DFT results

We ran LAK on r2SCAN geometries on a Ga atom (neighbours O at 1.83, 1.84, 1.89 and 1.94 Å; nearest metal Ga at 2.95 Å; 4.51 Å from the defect) at an O vacancy (charge +1; the missing O was bonded to 2 In and 1 Zn; nearest metals In at 1.9 Å, In at 2.2 Å, Zn at 2.5 Å, Ga at 3.4 Å and Ga at 3.6 Å) in amorphous form of InGaZnO4 (remark: a learned potential made the glass; this form is never the stable one in HSE06) and found that its net s spin on the atom (in its PAW sphere) is 0.002 electrons, its net p spin on the atom (in its PAW sphere) is 0.004 electrons and its net d spin on the atom (in its PAW sphere) is 0.002 electrons.